Within DFT (r2SCAN), a neutral F vacancy in KTe3O6F (R-3) (44-atom cell) is found to have a mean radial displacement of the defect's first coordination shell (positive outward) of -0.084 Å and a max. displacement of host atoms of 0.168 Å.
Within DFT (r2SCAN), a neutral Al vacancy (site 1 of 3) in Ba2Ag3ZnAl4 (P-4m2) (30-atom cell) is found to have a mean radial displacement of the defect's first coordination shell (positive outward) of 0.059 Å and a max. displacement of host atoms of 0.232 Å.
A neutral Y vacancy in Y2SSeH2 (P-3m1) (24-atom cell) was studied in DFT (r2SCAN), where its mean radial displacement of the defect's first coordination shell (positive outward) equals -0.227 Å and its max. displacement of host atoms equals 0.541 Å.
Within DFT (r2SCAN), a neutral Mn vacancy in Na2MnNiO4 (P2/m) (32-atom cell) is found to have a mean radial displacement of the defect's first coordination shell (positive outward) of 0.246 Å and a max. displacement of host atoms of 0.373 Å.